DFT results

disordered RuO2 layer on Ru(0001), with 3.8 OH per nm² (a model of ruthenium's native oxide), MoOF4 adsorbed, 1.57 nm² cell / r2SCAN+rVV10 (remark: a structure isn't fully relaxed; one patch of a glass that a learned potential made; the reference surface relaxed to a lower form) / minimum interatomic distance between Mo of the adsorbed molecule and O of the substrate surface 1.89 Å / minimum interatomic distance between F of the adsorbed molecule and Ru of the substrate surface 2.07 Å / minimum interatomic distance between F of the adsorbed molecule and H of the substrate surface 1.93 Å / largest Mo-F bond stretch on adsorption 18 % / adsorbate net charge from Bader analysis -0.33 e
wurtzite CoO(0001) with 5.7 bridging OH per nm² (a model of cobalt's native oxide), MoCl5 adsorbed, 1.40 nm² cell / r2SCAN+rVV10 (remark: includes a rearrangement of the surface) / minimum interatomic distance between Mo of the adsorbed molecule and O of the substrate surface 1.74 Å / minimum interatomic distance between Cl of the adsorbed molecule and Co of the substrate surface 2.29 Å / minimum interatomic distance between Cl of the adsorbed molecule and H of the substrate surface 2.28 Å / largest Mo-Cl bond stretch on adsorption 17 % / adsorbate net charge from Bader analysis -0.72 e
Si(100)-(2×1) surface with one OH and one H per dimer and all OH groups aligned on one side of the row, MoO2Cl2 adsorbed on a full inhibitor layer of (dimethylamino)trimethylsilane (bound by SiMe3(NMe2) + H* → SiC3H9* + C2H7N; 3.4 per nm²), less one molecule per cell,, A = 1.18 nm² per cell / r2SCAN+rVV10 / minimum interatomic distance between Mo of the adsorbed molecule and O of the substrate surface 2.31 Å / precursor Mo height above the top non-hydrogen atom of the undisturbed layer -1.1 Å
a-SiO2 (4.1 OH/nm²), MoCl5 adsorbed on a full inhibitor layer of trimethoxy(phenyl)silane (bound by SiPh(OMe)3 + H* → SiC8H11O2* + CH4O; 2.1 per nm²), less one molecule per cell,, A = 1.45 nm² per cell / r2SCAN+rVV10 (remark: one patch of a glass that a learned potential made; the reference layer relaxed to a lower form; the slab has a lower form) / minimum interatomic distance between Mo of the adsorbed molecule and O of the substrate surface 2.26 Å / precursor Mo height above the top non-hydrogen atom of the undisturbed layer -2.8 Å / adsorbate net charge from Bader analysis -0.10 e
a-HfO2 (6.7 OH/nm²), MoOCl4 adsorbed, A = 1.19 nm² per cell / r2SCAN+rVV10 (remark: includes a rearrangement of the surface; one patch of a glass that a learned potential made) / minimum interatomic distance between Mo of the adsorbed molecule and O of the substrate surface 1.84 Å / minimum interatomic distance between Cl of the adsorbed molecule and Hf of the substrate surface 2.86 Å / minimum interatomic distance between Cl of the adsorbed molecule and H of the substrate surface 1.96 Å / largest Mo-Cl bond stretch on adsorption 14 % / adsorbate net charge from Bader analysis -0.47 e